1. HfF4(100), ligand transfer F* + In(CH3)3 → CH3* + InF(CH3)2, which hands CH3 to a top Hf atom (originally bonded to 6 F), 1.52 nm² cell: RPBE//r²SCAN+rVV10 (remark: r2SCAN+rVV10 missed its lab check on barriers; a more strongly bound state lies off this path) overall barrier height with desorption, max(E_j − E_i) for state j after state i 1.05 eV
2. outward hopping of atomic S at the Ti(0001) facet, sulfur at 1.9 atoms per nm², moving from its lowest energy minimum at depths of 2.15 to 4.3 Å to its lowest at depths up to 2.15 Å: rev-vdW-DF2 (remark: not checked against measurements; magnetic, but relaxed without spin) overall barrier height excluding zero-point energy 1.54 eV, ΔE_ZPE (transition state minus initial state) -0.02 eV, attempt frequency at 300 °C 6.6e+12 s⁻¹
3. ScF3(100) at its fivefold site, ligand transfer F* + SiCl(CH3)3 → Cl* + SiF(CH3)3, which hands Cl to a top Sc atom (originally bonded to 5 F), 1.62 nm² surface cell: RPBE//r²SCAN+rVV10 (remark: r2SCAN+rVV10 missed its lab check on barriers; a more strongly bound state lies off this path) overall barrier height with desorption, max(E_j − E_i) for state j after state i 1.24 eV
4. hydroxylated (0001) surface of hexagonal La2O3 with 10.0 OH groups per nm², reaction O-TaCl4* + H2O → O-TaCl3(OH)* + HCl (co-reactant's ligand exchange; following O-H* + TaCl5 → O-TaCl4* + HCl; the grafted Ta is bonded to two O of the surface; one surface proton has also moved), 1.20 nm² surface cell: r²SCAN+rVV10 (remark: this method missed its lab check on barriers; a lower path may exist; the saddle may be that of another motion) overall kinetic barrier for reaction and desorption (largest cumulative climb between any state and a later one) 1.16 eV
5. adsorbate-free In0.5Ga0.5As(110), etch step *AsH2 + *AsH → *As + AsH3(g) (AsH3 forming from AsH2 and a neighbouring AsH; once the site has reacted with 3 HBr), 1.46 nm² surface cell: HSE06-D3(BJ)//r²SCAN+rVV10 (remark: not checked against measurements; a better way to the gas may need less; a higher saddle may lie on the way; the alloy is an ordered stand-in; the initial surface may have a lower form) overall barrier height (greatest energy of any state above any preceding one, desorption steps included) 2.20 eV
6. hydroxylated m-HfO2(-111) (2.3 terminal OH nm⁻², 2.3 bridging OH nm⁻²), reaction O-H* + Ta(NtBu)(NEt2)3 → O-Ta(NtBu)(NEt2)2* + HNEt2 (first ligand exchange), 1.31 nm² surface cell: r²SCAN+rVV10 (remark: this method missed its lab check on barriers; the path ends above the lowest product, and the step's own rise may be far lower) overall kinetic barrier for reaction and desorption (largest cumulative climb between any state and a later one) 1.28 eV
7. H-passivated Si(100)-(2×1), each dimer atom bonded to one H, reaction Si-H* + Sb(OEt)3 → Si-Sb(OEt)2* + EtOH (ligand exchange on a hydrogen-ended surface), 1.18 nm² surface cell: ωB97M-V//r²SCAN+rVV10 (remark: not checked against measurements; includes a rearrangement after desorption) overall kinetic barrier for reaction and desorption (largest cumulative climb between any state and a later one) 1.11 eV
8. inward diffusion of B at the Rh(110) surface, 1.6 B atoms/nm², from its most stable site on the surface to that up to 2.15 Å deep: BEEF-vdW on rescaled rev-vdW-DF2 geometries (remark: not checked against measurements) overall barrier height excluding zero-point energy 0.57 eV
9. inward hopping of Cl atoms at the Ti5Si3(0001) surface with Si/Ti termination, Cl coverage 2.1 atoms/nm², from the most stable surface site to the most stable subsurface site up to 2.15 Å deep: RPBE on rescaled rev-vdW-DF2 geometries (remark: not checked against measurements) overall barrier height excluding zero-point energy 3.99 eV
10. hydroxylated rutile SnO2(110), with 4.7 terminal OH and 4.7 bridging OH per nm², reaction O-InCl2* + H2O → O-InCl(OH)* + HCl (co-reactant's ligand exchange; following O-H* + InCl3 → O-InCl2* + HCl; the grafted In is bonded to one O and one OH of the surface), 1.29 nm² cell: ωB97M-V//r²SCAN+rVV10 (remark: r2SCAN+rVV10 missed its lab check on barriers; other bonds change too; sensitive to the slab's thickness) overall kinetic barrier for reaction and desorption (largest cumulative climb between any state and a later one) 1.59 eV
11. outward diffusion of C at the Al/Ru-terminated RuAl(110) surface, 1.3 C atoms/nm², from its most stable site up to 2.15 Å deep to that on the surface: rev-vdW-DF2 (remark: not checked against measurements) overall barrier height excluding zero-point energy 0.56 eV, ΔE_ZPE (transition state minus initial state) -0.03 eV, attempt frequency at 300 °C 8.1e+12 s⁻¹
12. outward F diffusion at the Si-terminated (112) surface of tetragonal MoSi2, F coverage 9.7 atoms/nm² (8 per cell), most weakly bound atom moving from its most stable subsurface site (depth ≤ 2.15 Å) to its most stable surface site, the rest staying adsorbed: BEEF-vdW on rescaled rev-vdW-DF2 geometries (remark: not checked against measurements; a whole plane shifted sideways, so it may depend on the slab's size; a lower route may have been missed) overall barrier height excluding zero-point energy 0.62 eV
13. hydroxylated α-Al2O3(0001), with 15.3 bridging OH per nm², reaction O-H* + Fe(iPr-amd)2 → O-Fe(iPr-amd)* + HiPr-amd (first ligand exchange; iPr-amd = N,N'-diisopropylacetamidinato), 1.37 nm² cell: HSE06-D3(BJ)//r²SCAN+rVV10 (remark: r2SCAN+rVV10 missed its lab check on barriers) overall kinetic barrier for reaction and desorption (largest cumulative climb between any state and a later one) 0.97 eV
14. AlN(10-10) surface terminated by one NH2 per top-layer Al and one H per top-layer N, reaction N-H* + AlCl3 → N-AlCl2* + HCl (first ligand exchange), 0.93 nm² surface cell: HSE06-D3(BJ)//r²SCAN+rVV10 (remark: r2SCAN+rVV10 missed its lab check on barriers; the path ends above the lowest product, and the step's own rise may be far lower) overall kinetic barrier for reaction and desorption (largest cumulative climb between any state and a later one) 1.49 eV
15. Ta(110) with 3.3 Cl/nm² on the terrace, etch step *TaOCl + *Cl → TaOCl2(g) (the Ta is an adatom, and takes Cl from the terrace), 1.23 nm² surface cell: r²SCAN+rVV10 (remark: not checked against measurements; a higher saddle may lie on the way; the open-shell product is less sure) overall barrier height with desorption, max(E_j − E_i) for state j after state i 5.62 eV
16. fluorinated β-Ga2O3(010), with 11.6 F per nm², ligand transfer F* + TiBr4 → Br* + TiFBr3, which hands Br to a top Ga atom (originally bonded to 3 F and 2 O), 1.37 nm² cell: HSE06-D3(BJ)//r²SCAN+rVV10 (remark: r2SCAN+rVV10 missed its lab check on barriers; a higher saddle may lie on the way; a more strongly bound state lies off this path; the surface is metastable, as it has a lower form) overall barrier height with desorption, max(E_j − E_i) for state j after state i 0.75 eV